| compound | case | method | remark | result |
|---|---|---|---|---|
| gallium zinc oxide (amorphous, 1 Ga per 2 Zn) | Ga atom (bonded to 4 O at 1.83 to 1.88 Å), defect-free, quenched sample 3 | r²SCAN | such values missed their lab check; a learned potential made the glass | quadrupole coupling C_Q of ⁷¹Ga 17.0 MHz; field-gradient asymmetry η 0.71 |
| the reactant complex of the gas-phase protolysis CuI + HN(CH3)2 → Cu(N(CH3)2) + HI | singlet | r2SCAN-D4//ωB97X-D3(BJ) | not checked against measurements | enthalpy at 298 K relative to the separated reactants -177.2 kJ/mol |
| encounter complex of MoF5 and CH3CH(CH3)OH in the gas-phase protolysis yielding Mo(CH3CH(CH3)O)F4 and HF | doublet | ωB97X-D3(BJ) | - | Mo-F distance (bond that the reaction breaks) 1.83 Å; Mo-F Mayer bond order (bond that the reaction breaks) 0.94; H-O distance (bond that the reaction breaks) 0.97 Å; H-O Mayer bond order (bond that the reaction breaks) 0.94; Mo-O distance (bond that the reaction forms) 2.18 Å; Mo-O Mayer bond order (bond that the reaction forms) 0.35 |
| aqueous Si(OH)3-OPO(OH)2 + HF reaction (Si–O cleavage, cluster model of phosphosilicate glass) | 3 further explicit waters, etchant at 1 mol/L, associative path | LC-ωPBE-D3(BJ)/SMD//B3LYP-D4 | this method missed its lab check | Gibbs energy of the intermediate relative to the separated reactants (adduct, 25 °C) -20.8 kJ/mol |